Calculated properties

As measured, PbZrO3 (Pbam) has an electronic permittivity of 4.8 and a refractive index of 2.2 (at 589 nm, greatest principal value). At the DFT-r2SCAN level, tetragonal PbZrO$_{3}$ (lead zirconate) (I4/mcm, #140) (remark: has imaginary modes) shows a high-frequency dielectric constant ε$_{∞}$ of 6.03, a refractive index of 2.45, a birefringence δ of 0.046, a reflectivity below the band gap of 0.177, a high-frequency polarizability α$_{∞}$ of 10.6 Å³ per formula unit and a maximum polar-mode LO frequency ω$_{LO}$ of 670 cm⁻¹.
When Ce2Si2O7 (phase not stated) is measured, the refractive index is 1.77 (at 589 nm). According to DFT-HSE06, monoclinic Ce$_{2}$Si$_{2}$O$_{7}$ (cerium disilicate) (P2$_{1}$/c, #14) has a high-frequency dielectric constant ε$_{∞}$ of 3.13, a refractive index of 1.77, a birefringence δ of 0.010, a reflectivity below the band gap of 0.077 and a high-frequency polarizability α$_{∞}$ of 15.4 Å³ per formula unit.